[DFT (r2SCAN)] PdPb2 (I4/mcm): calculated density = 12.20 g cm⁻³, energy relative to the most stable decomposition products = -2 meV atom⁻¹, cohesive energy Ec = 3.46 eV/atom, density of states at the Fermi energy = 0.50 per eV per atom
[DFT (r2SCAN)] ScIn (P4/mmm): calculated density = 5.96 g cm⁻³, energy relative to the most stable decomposition products = -62 meV atom⁻¹, cohesive energy Ec = 3.77 eV/atom, density of states at the Fermi energy = 0.54 per eV per atom
[DFT (r2SCAN)] ordered Mg₀.₆₂₅Hg₀.₃₇₅ (P6₃/mcm): calculated density = 6.96 g cm⁻³, energy relative to the most stable decomposition products = -3 meV atom⁻¹, cohesive energy Ec = 1.47 eV/atom, density of states at the Fermi energy = 0.26 per eV per atom
[DFT (PBEsol)] Zr₂₆PtP₂₇ (Fm3̄m): calculated density = 5.85 g cm⁻³, energy relative to the most stable decomposition products = 84 meV atom⁻¹, density of states at the Fermi energy = 0.43 per eV per atom
[DFT (r2SCAN)] HfRhGa (P6̄2m): calculated density = 11.81 g cm⁻³, energy relative to the most stable decomposition products = -19 meV atom⁻¹, cohesive energy Ec = 5.78 eV/atom, density of states at the Fermi energy = 0.69 per eV per atom
[r2SCAN+rVV10] Y₈As₄S₃ (C2/m): calculated density = 5.10 g cm⁻³, energy relative to the most stable decomposition products = 28 meV atom⁻¹, cohesive energy Ec = 5.66 eV/atom, density of states at the Fermi energy = 0.44 per eV per atom
[DFT (r2SCAN)] full-Heusler Fe₂TaAl (Fm3̄m): calculated density = 10.52 g cm⁻³, energy relative to the most stable decomposition products = -36 meV atom⁻¹, cohesive energy Ec = 5.51 eV/atom
[DFT (r2SCAN)] NiZnSb2 (P-3m1): calculated density = 7.76 g cm⁻³, energy relative to the most stable decomposition products = 67 meV atom⁻¹, cohesive energy Ec = 2.93 eV/atom, density of states at the Fermi energy = 0.38 per eV per atom
[r2SCAN+rVV10] ZnBeSe₂ (I4̄2d): calculated density = 4.93 g cm⁻³, energy relative to the most stable decomposition products = 9 meV atom⁻¹, cohesive energy Ec = 3.62 eV/atom
[DFT (r2SCAN)] Pd6Ag5Sb (Immm): calculated density = 10.97 g cm⁻³, energy relative to the most stable decomposition products = -3 meV atom⁻¹, cohesive energy Ec = 3.65 eV/atom, density of states at the Fermi energy = 0.26 per eV per atom
[r2SCAN+rVV10] Lu₆Al₂C (Fm3̄m): calculated density = 9.18 g cm⁻³, energy relative to the most stable decomposition products = 32 meV atom⁻¹, cohesive energy Ec = 5.15 eV/atom, density of states at the Fermi energy = 0.70 per eV per atom
[hybrid DFT (HSE06)] Sr₁₆Ge₁₅NbO₄₈ (Fm3̄m): calculated density = 6.22 g cm⁻³, energy relative to the most stable decomposition products = 117 meV atom⁻¹
[r2SCAN+rVV10] Ag₂HgSnSe₃S (P1): calculated density = 6.37 g cm⁻³, energy relative to the most stable decomposition products = 14 meV atom⁻¹, cohesive energy Ec = 2.97 eV/atom
[DFT (r2SCAN)] Mg2ZnAs2 (P3m1): calculated density = 4.39 g cm⁻³, energy relative to the most stable decomposition products = 8 meV atom⁻¹, cohesive energy Ec = 2.73 eV/atom
[DFT (r2SCAN)] Ti₅Si₃C (P6₃/mcm): calculated density = 4.50 g cm⁻³, energy relative to the most stable decomposition products = -9 meV atom⁻¹, cohesive energy Ec = 5.87 eV/atom, density of states at the Fermi energy = 0.56 per eV per atom
[DFT (r2SCAN)] SrZr₂N₃ (Pnma): calculated density = 6.26 g cm⁻³, energy relative to the most stable decomposition products = 178 meV atom⁻¹, cohesive energy Ec = 6.11 eV/atom, density of states at the Fermi energy = 0.20 per eV per atom
[DFT (r2SCAN)] Gd₂Os₃B₅ (C2): calculated density = 11.24 g cm⁻³, energy relative to the most stable decomposition products = 7 meV atom⁻¹, cohesive energy Ec = 6.88 eV/atom, density of states at the Fermi energy = 0.20 per eV per atom
[DFT (r2SCAN)] K2CoO2 (P21/c): calculated density = 2.99 g cm⁻³, energy relative to the most stable decomposition products = 18 meV atom⁻¹, cohesive energy Ec = 3.78 eV/atom
[DFT (r2SCAN)] La₂Ni₄SnSb₃ (P4̄m2): calculated density = 8.22 g cm⁻³, energy relative to the most stable decomposition products = 6 meV atom⁻¹, cohesive energy Ec = 4.46 eV/atom, density of states at the Fermi energy = 0.53 per eV per atom
[r2SCAN+U] Sr16TiV7O32 (P4/mmm): calculated density = 5.15 g cm⁻³, energy relative to the most stable decomposition products = 0 meV atom⁻¹
[DFT (LDA)] GaHf₆N₃ (P2₁/m): calculated density = 13.46 g cm⁻³, energy relative to the most stable decomposition products = 82 meV atom⁻¹, density of states at the Fermi energy = 0.53 per eV per atom
[r2SCAN+rVV10] Hg₄BeSe₅ (I4̄): calculated density = 7.72 g cm⁻³, energy relative to the most stable decomposition products = 35 meV atom⁻¹, cohesive energy Ec = 2.39 eV/atom
[r2SCAN+rVV10] Sc₅Se₆ (C2/m): calculated density = 4.90 g cm⁻³, energy relative to the most stable decomposition products = -24 meV atom⁻¹, cohesive energy Ec = 5.35 eV/atom, density of states at the Fermi energy = 0.47 per eV per atom
[r2SCAN+rVV10] L11 PdPt: calculated density = 16.80 g cm⁻³, energy relative to the most stable decomposition products = -4 meV atom⁻¹, cohesive energy Ec = 5.32 eV/atom, density of states at the Fermi energy = 1.66 per eV per atom